Q: What does r²SCAN give for monoclinic Ca₂Ag₃Ge₂ [C2/m]?
A: The volume-normalized absorption cross section of a small nanosphere in water (400–700 nm) is 18 μm²/μm³ and the volume-normalized absorption cross section of a small nanosphere in water (700–1350 nm) is 5.0 μm²/μm³.